ScYO3 [P6_3cm], substitutional cobalt impurity at the scandium site / r²SCAN with HSE06 band edges / luminescence band width at room temperature for capture of an electron by the defect with charge 0 0.63 eV
Si2ON2 [Cmc2_1], nitrogen on the oxygen site / r²SCAN with HSE06 band edges / luminescence band width at room temperature for capture of an electron by the defect with charge 0 0.76 eV
monoclinic ZrO2 [P2_1/c], complex of a substitutional chlorine impurity at the oxygen site and a fluorine interstitial defect / r2SCAN / trap level Et − Ev (2+/0) 0.68 eV / trap level Et − Ev (0/1-) 4.16 eV
TmAgSe2 [P212121], Tm on Ag's site, in the growth that favours it most / r²SCAN with HSE06 band edges (remark: further charges may be stable) / E_form (EF at midgap) 2.21 eV